Calculated properties

At the r2SCAN level, monoclinic KO7P2Y in P2_1/c shows a first-neighbor distance r(P–O) of 1.51 Å, a first-neighbor distance r(Y–O) of 2.20 Å and a first-neighbor distance r(K–O) of 2.77 Å.